Calculated properties

glassy Sc2O3, one Kr atom, at one cell's bottleneck, in a ring of 5 Sc and 5 O atoms, centred 1.29 Å from the nearest atom of the undisturbed glass, closest contact Kr to O 2.54 Å | PBE0-D3(BJ) on r2SCAN+rVV10 geometries (remark: not checked against measurements; a learned potential made the glass; bonds of the glass change; a lower path may be missing) | barrier to permeation (highest point of the easiest path through the glass, relative to the free gas): 5.78 eV | barrier to diffusion (highest point of the easiest path through the glass, relative to the lowest site): 3.00 eV
glassy Y2Si2O7, one He atom, at one cell's bottleneck, in a ring of 3 Y and 3 O atoms, centred 1.88 Å from the nearest atom of the undisturbed glass, closest contact He to O 2.09 Å | rev-vdW-DF2 on r2SCAN+rVV10 geometries (remark: not checked against measurements; a learned potential made the glass; bonds of the glass change) | barrier to permeation (highest point of the easiest path through the glass, relative to the free gas): 1.32 eV | barrier to diffusion (highest point of the easiest path through the glass, relative to the lowest site): 1.25 eV
glassy TiO2, one N2 molecule, at one cell's bottleneck, in a ring of 7 Ti and 7 O atoms, centred 0.75 Å from the nearest atom of the undisturbed glass, closest contact N to O 2.07 Å | r2SCAN on r2SCAN+rVV10 geometries (remark: not checked against measurements; a learned potential made the glass; bonds of the glass change; a lower path may be missing) | barrier to permeation (highest point of the easiest path through the glass, relative to the free gas): 4.36 eV | barrier to diffusion (highest point of the easiest path through the glass, relative to the lowest site): 2.82 eV
amorphous GeSe, one H2 molecule | rev-vdW-DF2 on r2SCAN+rVV10 geometries (remark: not checked against measurements; a learned potential made the glass; in some cells the top is approximate, as no saddle converged, or a lower path may be missing) | barrier to permeation (highest point of the easiest path through the glass, relative to the free gas, median over 5 cells): 0.74 eV | barrier to diffusion (highest point of the easiest path through the glass, relative to the lowest site, median over 5 cells): 0.77 eV
glassy TiSi2O6, one H2O molecule, at one cell's bottleneck, in a ring of 4 Ti, 5 Si and 9 O atoms, centred 1.92 Å from the nearest atom of the undisturbed glass, closest contact H to O 2.21 Å | rev-vdW-DF2 on r2SCAN+rVV10 geometries (remark: not checked against measurements; a learned potential made the glass; a lower path may be missing) | barrier to permeation (highest point of the easiest path through the glass, relative to the free gas): 0.07 eV | barrier to diffusion (highest point of the easiest path through the glass, relative to the lowest site): 1.32 eV
amorphous MgAl2O4, one Ar atom, at one cell's bottleneck, in a ring of 4 Al, 1 Mg and 5 O atoms, centred 1.29 Å from the nearest atom of the undisturbed glass, closest contact Ar to Al 2.23 Å | r2SCAN on r2SCAN+rVV10 geometries (remark: not checked against measurements; a learned potential made the glass; bonds of the glass change; a lower path may be missing) | barrier to permeation (highest point of the easiest path through the glass, relative to the free gas): 5.66 eV | barrier to diffusion (highest point of the easiest path through the glass, relative to the lowest site): 3.57 eV
amorphous SiOₓ with x = 1.5 (modelled as Si44O66), one He atom, at one cell's bottleneck, in a ring of 7 Si and 7 O atoms, centred 2.3 Å from the nearest atom of the undisturbed glass, closest contact He to O 2.42 Å | r2SCAN+rVV10 (remark: not checked against measurements; the glass is a bond-switching model) | barrier to permeation (highest point of the easiest path through the glass, relative to the free gas): 0.17 eV | barrier to diffusion (highest point of the easiest path through the glass, relative to the lowest site): 0.22 eV | zero-point correction to the barrier to permeation: 0.04 eV
amorphous Hf2Si2O5N2, one N2 molecule, at one cell's bottleneck, in a ring of 2 Hf, 4 Si, 2 N and 4 O atoms, centred 1.79 Å from the nearest atom of the undisturbed glass, closest contact N to O 2.28 Å | PBE0-D3(BJ) on r2SCAN+rVV10 geometries (remark: not checked against measurements; a learned potential made the glass; for the intact gas, which may also react with the glass) | barrier to permeation (highest point of the easiest path through the glass, relative to the free gas): 2.87 eV | barrier to diffusion (highest point of the easiest path through the glass, relative to the lowest site): 2.72 eV